DFT results

The (Cl_O + Ga_Zr) complex in monoclinic ZrO2 (charge +1, spin 1/2, on the O site with 3 Zr at a mean 2.09 Å, about C1 symmetry, nucleus: Cl with 1 Ga at 2.34 Å and 2 Zr at 2.50 to 2.62 Å, part of the defect, 2.87 Å from the atom with the most spin) was studied in PBEsol on HSE06 geometries (remark: this charge is never the stable one; the isotropic part lacks core polarization; in a test radical the isotropic part was over 25% off the all-electron value), where its ³⁵Cl isotropic hyperfine coupling constant equals 2.03 MHz and its ³⁵Cl dipolar hyperfine constant T (A∥ = a_iso + 2T) equals 4.56 MHz.